Simulation summary

formula & symmetry & case & theory & calculated band gap [eV] \\
\hline
Ir$_4$Rh & No. 166 & (10$\bar{1}$1) slab, 9.3 Å film & r2SCAN & 0.00 \\